{"formula": "BiW/ZrO2 gate stack", "xc": "r2SCAN", "remark": "a learned potential made the glass; this method failed a lab check: effective work function on HfO₂", "gate electrode EWF [eV]": 4.33}
{"formula": "P63/mmc WSe2(0001) on Pm-3m RbAu(110)", "xc": "r²SCAN+rVV10 with HSE06 band edges", "valence band step from the substrate to the film [eV]": -1.51, "conduction band step from the substrate to the film [eV]": -0.278}